unsupported 6-cation-layer (010) slab cleaved from ferroelectric o-HfO2 (Pca21), polar axis c, 2×1 cell, bare, doped with 1 Ti for Hf per 53 Å² cell, dopants in the outermost cation layer at the face with the higher vacuum level before doping; r2SCAN+rVV10 (remark: not checked against measurements); mean effective coordination number of Ti: 4.2; mean bond length of Ti: 1.883 Å; mean Bader charge of Ti: 2.27 e; mean change in the bond vectors far from the dopants: 0.00 Å